First-principles data

FeTaSe₄ (space group P6̄m2), ferromagnetic order by r2SCAN+rVV10 → net spin moment 0.42 μ_B/atom
Fe2PtPd (space group Pmmm) by RPBE → net spin moment 1.64 μ_B/atom
MnO (space group P4₂/mmc) by r²SCAN (remark: not the ground state) → net spin moment 1.87 μ_B/atom
CuFe₂F₆ (space group P4₂/mnm) by r²SCAN → net spin moment 0.00 μ_B/atom